Simulation summary

- LaPt2ScZn in I-4m2, No. 119, (100)-oriented surface, 8.1 Å thin film: r2SCAN work function 3.39 eV
- GaInS2 in P2_1/m, No. 11: PET-OMAD-S (machine-learned potential) K0 15 GPa
- Ge3Ir4La2Si in C222, No. 21, gallium dopant on a germanium site (Ga_Ge) (4-fold site), 1 of 9 replaced: r2SCAN DOS near EF (about ±0.4 eV) 0.508 states/eV per atom
- Li2O4PbRb2 in C2/m, No. 12, (010)-oriented surface, 3.4 Å thin film: PBEsol IP 3.84 eV
- Zr3FeCu in C2/m, (100) surface, 7.8 Å film: HSE03 (remark: doubtful: it includes the strain energy of another functional's geometry) surface energy per unit area 1.76 J m-2
- Cs2H2SSe in P-1, No. 2: PBE0 median ħω of optical transitions 9.681 eV
- ZnVF5 in C2/c, O substituting for F (site 1 of 3), 10% O: MS0 total magnetization of the cell 3 μB, maximum local spin moment 1.819 μB
- Hf3Pt2PdZnIn2 in Amm2, (010) surface, 12.9 Å film: HSE03 (remark: doubtful: it includes the strain energy of another functional's geometry) surface energy per unit area 1.81 J m-2
- Gd2Co7-type Ni7Y2: r2SCAN+rVV10 (remark: doubtful: it includes the strain energy of another functional's geometry) E_form -0.34 eV/atom
- Hf2CoCu3Al2 in P3m1: optB88-vdW DOS near EF (about ±0.4 eV) 0.522 states/eV per atom
- BaGa2Pd3 in P6/mmm, No. 191, aluminum dopant on a gallium site (Al_Ga), 1 of 12 replaced: r2SCAN unit-cell parameter a 5.814 Å, lattice parameter c 3.946 Å, mean distance between the dopant and its 6 nearest neighbours 2.580 Å, relative change in mean atomic volume 0.029 %
- ZrAuCu4 in F-43m, neutral Au-on-Cu antisite, 24-atom cell, from the pure elements: r2SCAN+SOC E_form 0.07 eV
- Al6HfMgN8 in C2/m, No. 12, sulfur dopant on a nitrogen site (S_N) (site 2 of 4), 1 of 16 replaced: r2SCAN unit-cell parameter a 19.59 Å, unit cell dimension b 2.960 Å, lattice parameter c 5.141 Å, mean distance between the dopant and its 6 nearest neighbours 2.250 Å, relative change in mean atomic volume 4.221 %
- Hf3N8Sc4Zr in R-3m, No. 166, phosphorus dopant on a nitrogen site (P_N) (next to 2 Hf, 3 Sc and 1 Zr), 1 of 16 replaced: optB86b-vdW DOS near EF (about ±0.4 eV) 0.241 states/eV per atom
- Pt7SnSb2 in I4/mmm, (100) surface, 7.9 Å film: HSE06 theoretical band gap Eg 0.00 eV
- Mo3NbS6Se2 in Pm, No. 6: optB88-vdW DOS near EF (about ±0.4 eV) 0.331 states/eV per atom
- Co4Ge6Mn in I-42m, No. 121, (001)-oriented surface, 8.5 Å thin film: HISS theoretical band gap Eg 0.00 eV
- Yb4Rh7Sb6 in Im-3m, Au substituting for Rh (6-fold site), 1 in 14: MS-B86bl DOS near EF (about ±0.4 eV) 0.373 states/eV per atom
- GeNi2Pd2Sn in P-1, No. 2: HSE06 DOS near EF (about ±0.4 eV) 0.192 states/eV per atom, energy of mixing ΔE_mix (reference states: PdNiSn and PdNiGe, both in space group P21/m) 30.81 meV atom⁻¹
- AgAlZr in P-6m2, No. 187: MS-B86bl DOS near EF (about ±0.2 eV) 0.651 states/eV per atom, average Fermi velocity 3.821 10⁵ m/s
- Nb2Ru3Y in P4/mmm, No. 123, (110)-oriented surface, 8.9 Å thin film: HSE12 theoretical band gap Eg 0.00 eV
- YScNi2Zn in Imm2: MACE-MPA-0 (machine-learned potential) K0 91 GPa
- BiClO2Sr in P2_1/m, No. 11, (010)-oriented surface, 6.3 Å thin film: HSE06 surface energy per unit area 0.50 J m-2
- AsB4P2Sb in R3m, No. 160, neutral missing arsenic atom (v_As), 72-atom cell, chemical potentials of the pure elements: r2SCAN E_form 5.53 eV